Computed values

We ran LAK on r2SCAN geometries on an O atom (bonded to 3 In; to 4 In without the defect; 3.36 Å from the defect) at an O vacancy (charge 0; the missing O was bonded to 4 In; nearest metals In at 1.8 Å, In at 2.0 Å, In at 2.6 Å, In at 3.0 Å and In at 3.7 Å) in amorphous In2O3 (remark: such values missed their lab check; a learned potential made the glass; it may ionize in a larger cell) and found that its ¹⁷O quadrupolar coupling constant C_Q is 3.00 MHz.

When an O atom (bonded to 1 In, 1 Ga and 1 Zn; 2.58 Å from the defect) at an O vacancy holding one H (charge -1; as H on metal; the missing O was bonded to 1 Ga and 2 Zn; nearest metals Zn at 1.6 Å, Zn at 1.9 Å, Ga at 2.0 Å, Zn at 2.9 Å and Ga at 3.3 Å) in amorphous 1:1:2 indium-gallium-zinc oxide is calculated with r²SCAN (remark: such values missed their lab check; a learned potential made the glass; it may ionize in a larger cell; metals trap two of the electrons, and in HSE06 such forms are almost never as stable as charge +1), the ¹⁷O quadrupolar coupling constant C_Q is 5.09 MHz and the quadrupolar asymmetry parameter ηQ is 0.66.